DFT results

Calculations on an In atom (bonded to 6 O; 3.56 Å from the defect) at an O vacancy (charge 0; the missing O was bonded to 3 In and 1 Zn; nearest metals Zn at 1.5 Å, In at 2.0 Å, In at 2.4 Å, In at 2.7 Å and In at 3.4 Å) in amorphous 3:1:2 indium-gallium-zinc oxide with r²SCAN (remark: not checked against measurements; a learned potential made the glass; includes a lasting rearrangement of the glass; with the core hole its sign may differ) yield an initial-state In 1s binding-energy shift (relative to its element's mean in the defect-free film) of 0.05 eV and an initial-state In 1s binding-energy shift (relative to the same atom without the defect) of -0.11 eV. Calculations on the gas-phase reaction SiCl3(NHiPr) → SiCl3(NH2) + propene with CCSD(T)//PBE0-D3(BJ) (remark: not checked against measurements) yield an activation enthalpy at 298 K (one step) of 300.2 kJ/mol. With r2SCAN+rVV10, we obtain for lanthanum and niobium co-doped ZrO₂, antipolar orthorhombic phase (Pbca), at 12.5% and 12.5% of cation sites, respectively (fully relaxed, single Zr₂₄La₄Nb₄O₆₄ SQS) a volume per cation site of 34.71 Å³. With RPBE//r2SCAN+rVV10, we obtain for the etch step (*Si)2(*SiH)SiH + H2O(g) + H2O(g) → (*Si)2SiH(OH) + *SiH2 + H2O(g) (H2O breaking the Si-Si dimer bond, with a second H2O as the proton's relay) on Si(100)-(2×1) passivated with one H per dimer atom (two per dimer) (1.18 nm² supercell) (remark: not checked against measurements) a co-adsorption energy of both molecules before reaction (negative if bound) of -0.01 eV, a reaction energy (from the separated reactants to the separated products) of -0.24 eV, a reaction energy (from the separated reactants to the separated products, at the best site found) of -0.30 eV, a reaction energy (from the separated reactants to the adsorbed products, before desorption) of -0.21 eV and a desorption energy of the gaseous product of -0.02 eV. Calculations on the removal of one surface atom as Au(g) on Br-covered Au(100) at a coverage of 3.0 Br atoms/nm², starting from the clean surface (1.34 nm² supercell) with rev-vdW-DF2//r2SCAN+rVV10 (remark: not checked against measurements; an upper bound) yield a removal energy (at the easiest site found, with any ligands taken from the surface) of 3.62 eV. Calculations on a Ga atom (bonded to 4 O; to 5 O without the defect; 3.24 Å from the defect) at interstitial H (charge -1; as H on metal; nearest metals Ga at 1.6 Å, Ga at 2.1 Å, Ga at 2.9 Å, Zn at 3.1 Å and Zn at 3.2 Å) in amorphous GaZnO_x (Ga/Zn = 2/1) with LAK on r2SCAN geometries (remark: such values missed their lab check; a learned potential made the glass; usually not the lowest form at this charge; includes a lasting rearrangement of the glass) yield a quadrupole coupling C_Q of ⁷¹Ga of -25.0 MHz. With optB86b-vdW, we obtain for a parallel bilayer of SnS2 on H-MoTe2 in AbA CaB stacking (stacking sequence read from the bottom up, capital letters denote anions, lattice-matched by strain) (remark: not checked against measurements; rough, as the gap is nearly or fully closed; sensitive to the choice of valence shells) an energy relative to AbA BcA stacking of 32.05 meV per unit cell and an interlayer spacing between the facing atomic planes of 3.275 Å. With r2SCAN on HSE06 geometries, we obtain for the vacancy–Si complex (V_In–Si_Ga) in GaInO₄Zn (space group P2/m) (Ga and Zn ordered in rows, charge -1, spin 1/2, on the In site with 6 O at a mean 2.19 Å, about C1 symmetry, nucleus: In with 6 O at 2.09 to 2.26 Å, 2.24 Å from the atom with the most spin) (remark: the isotropic part lacks core polarization) an isotropic ¹¹⁵In hyperfine coupling a of -78.8 MHz and an axial ¹¹⁵In hyperfine coupling b (A∥ = a + 2b) of -2.44 MHz. Calculations on P substituting for Al in wurtzite AlN (space group P6₃mc) (lowest-energy configuration for each charge state) with r²SCAN (remark: not checked against measurements) yield a lowest principal value of the elastic dipole (positive if it expands the crystal) (charge -2, Fermi level at the valence band top) of 9.3 eV, a middle principal value of the elastic dipole (positive if it expands the crystal) (charge -2, Fermi level at the valence band top) of 13.1 eV and a highest principal value of the elastic dipole (positive if it expands the crystal) (charge -2, Fermi level at the valence band top) of 23.7 eV. Calculations on the recoil ejection of O from the surface of α-cristobalite SiO2(101) with 4.9 Si-CH3 per nm² (kick along the outward normal to the O atom, which has 2 O-Si bonds to the surface and lies 2.45 Å below the highest atom, 1.63 nm² cell at 0 K, one trajectory after a recoil of 11.92 eV) with r2SCAN molecular dynamics yield a greatest force pulling the O back of 7.66 eV/Å, a rise of the O at the greatest force of 0.98 Å, an angle of its flight from the normal (as the O comes clear) of 18 degrees, a kinetic energy of its lateral motion (as the O comes clear) of 0.03 eV, a kinetic energy of the slab (as the O comes clear) of 1.56 eV and a largest displacement in the slab (as the O comes clear) of 2.05 Å. With r²SCAN, we obtain for the O atom (of those within 4 Å) whose 1s level changes most at an O vacancy holding two H (charge 0) in amorphous 10:1:1 indium-gallium-zinc oxide (remark: such values missed their lab check; a learned potential made the glass) a size of the quadrupole coupling C_Q of ¹⁷O (mean over 4 sites) of 3.51 MHz, a size of the quadrupole coupling C_Q of ¹⁷O (lowest of 4 sites) of 1.94 MHz, a size of the quadrupole coupling C_Q of ¹⁷O (highest of 4 sites) of 6.25 MHz and a scatter (1σ) of the size of the quadrupole coupling C_Q of ¹⁷O (over 4 sites) of 2.03 MHz. With PW6B95-D3(BJ) on a saddle from the learned potential OrbMol-v2, we obtain for the gas-phase oxidative addition Ru(Me-amd)2(CO) + H2 → RuH2(Me-amd)2(CO) (Me-amd: N,N'-dimethylacetamidinate) (remark: not checked against measurements; DFT didn't confirm this saddle) a transition-state electronic energy relative to the separated reactants (singlet path, step 2 of 2) of 75.9 kJ/mol.